a Si dangling bond (backed by one Ge, one O and one Si) with added NH2 near the interface of HfO2/SiO2 on Si0.75Ge0.25(001) strained to Si (Si0.75Ge0.25 side, 0.6 Å from interface 1, i.e. the upper (001) face of Si0.75Ge0.25 meeting SiO2) was studied in HSE06 hybrid DFT (remark: one site in one model; shallow levels aren't counted; a lower structure may be missing), where its stable charge across the gap of Si0.75Ge0.25 equals 0.00 e.